First-principles data

Calculations on Re substituting for W in NbWS2Te2 (P-6m2) (1 in 4) with optB88-vdW (remark: doubtful: the cells may differ in a second way, such as a distortion that only some of them made, so their differences needn't come from the stated change) yield a substitutional energy of 1.47 eV.

Calculations on HfSSe (C2/m, monoclinic) with PBE+D3(BJ) yield a volume per atom of 23.0 Å3/atom.

With DFT (PBEsol), we obtain for a sheet of ordered CrI0.5Br2.5 a largest single-site spin moment (m_max) of 2.751 μ_B.

Calculations on an As substitutional on S (next to 3 Ti) in ordered Hf0.5Ti0.5S2 (P-3m1, trigonal) (1 out of 16) with PBE+D3(BJ) yield a unit-cell parameter a of 3.496 Å, a c of 11.16 Å, an average bond length at the dopant site (3 nearest neighbors) of 2.573 Å and a ΔV_atom/V_atom of -0.812 %.

Calculations on a sheet of InPN2 (P3m1, trigonal) (3L) with DFT-LDA yield a DOS near E_F (about ±0.2 eV) of 0.223 states/eV per atom.

Calculations on a neutral Se monovacancy in ordered TiS1.5Se0.5 (P3m1, trigonal) (24-atom cell, μ_i = μ_i(pure element)) with DFT-LDA (remark: doubtful: it includes the strain energy of another functional's geometry) yield a defect formation energy of 2.58 eV.

Calculations on Sr2TaTiO6 (Fm-3m, cubic) with DFT (PBE) yield a DOS near E_F (about ±0.4 eV) of 0.222 states/eV per atom.

With PET-MAD-S 1.6 (machine-learned potential), we obtain for PbSnSTe (Pmmn, orthorhombic) a volume per atom of 29.8 Å3/atom.

Calculations on a neutral H interstitial in Ge3Si13 (Cm) (32-atom cell, Ge-rich) with SCAN (remark: doubtful: it includes the strain energy of another functional's geometry) yield a defect formation energy of 1.58 eV.

Calculations on the (001) surface of β-FeB (Pnma) (4.0 Å film) with DFT (PBE) yield a DOS near E_F (about ±0.2 eV) of 0.375 states/eV per atom, a spin polarization near E_F of -40.76 % and a largest single-site spin moment (m_max) of 2.337 μ_B.

Calculations on the neutral Sn self-interstitial in TiSnSe4 (P3m1, trigonal) (supercell size: 24 atoms) with PW91 yield a largest single-site spin moment (m_max) of 0.008 μ_B.

Calculations on RbO3Br (R3m, rhombohedral) with DFT (PBEsol) yield a static dielectric constant κ of 6.6.